DFT results

## Y-Rh-Ga compound Y2Rh2Ga (Immm)
r2SCAN meta-GGA results
enthalpy of formation: -0.92 eV per atom